Q: What does DFT-r2SCAN give for Ni54Fe31B15 metallic glass (at.%) (remark: a learned potential made the glass)?
A: The density is 8.127 g/cm³, the mean coordination is 12.1, the mean bond length is 2.439 Å and the formation energy is -0.0179 eV/atom.

Q: What does r²SCAN with HSE06's shift give for a-(ZnO)0.54(GeO2)0.3(SnO2)0.16 (remark: a learned potential made the glass)?
A: The refractive index at 633 nm is 1.950.

Q: What does r²SCAN+rVV10 give for a-C72H16Si12 (2.350 g/cm3) (remark: a learned potential made the glass)?
A: The Young's modulus is 218 GPa, the mean coordination is 3.39, the mean bond length is 1.606 Å, the formation energy is 0.414 eV/atom and the pressure is 4.1 GPa.

Task: estimate the DFT-r2SCAN result for a-HfO2–TiO2 (94 mol% HfO2, 6 mol% TiO2) (remark: a learned potential made the glass).
Answer: static dielectric constant 19.6

Q: What does r²SCAN+rVV10 give for a-Ge35Te50S15 (at.%) (remark: a learned potential made the glass)?
A: The density is 4.899 g/cm³, the Young's modulus is 22.4 GPa, the mean coordination is 2.73, the mean bond length is 2.565 Å and the formation energy is -0.0155 eV/atom.

Task: estimate the DFT-r2SCAN result for amorphous Zn71Ga15In14 oxide (remark: a learned potential made the glass).
Answer: static dielectric constant 13.0

Task: estimate the a learned potential result for amorphous Ge29As24Se47.
Answer: density 4.388 g/cm³, number density 34.70 atoms/nm³ and mean coordination 2.837

Q: What does r²SCAN with HSE06's shift give for a-B0.52Al0.48O0.91N0.39 (remark: a learned potential made the glass)?
A: The calculated Tauc gap is 5.35 eV and the refractive index at 633 nm is 1.693.